DFT results

1. Pt9CuIn2 (space group P4/mmm): r2SCAN d<sub>NN</sub>(Pt–Cu) 2.72 Å, smallest platinum–platinum separation d<sub>min</sub> 2.72 Å, d<sub>NN</sub>(Pt–In) 2.81 Å